First-principles data

A complex of a Li interstitial defect and C incorporated on the O sublattice in monoclinic HfO₂ (space group P2₁/c) (charge -1, on the O site with 4 Hf at 2.14 to 2.25 Å, atom: Li with 4 O at 1.84 to 2.13 Å, 1 C at 2.13 Å and 3 Hf at 2.40 to 2.83 Å, part of the defect) was studied in PBEsol ΔSCF on r2SCAN geometries (remark: such values missed their lab check, which had only other elements), where its Li 1s binding energy minus that of lithium substituting for hafnium in charge state -3 equals -0.14 eV.